According to r2SCAN+rVV10, a surface Ni atom (bonded to 4 Si, and to Cl of the adsorbate; 0.3 Å above the adsorbate-free surface's top heavy atom; one of 2 alike) beside reacted SnCl4 (split into Cl2Sn (on Ni and Si) and 2 × Cl (on Si)) on bare NiSi (010) substrate (Pnma axes, b < a, c) (coverage = 0.89/nm2) (remark: the thin slab distorts; the surface is metastable, as it has a lower form; other products may be lower) has a shortest bond length Ni-Si of 2.21 Å, a longest bond length Ni-Si of 2.36 Å and a bond length Ni-Cl (to the adsorbate) of 2.29 Å.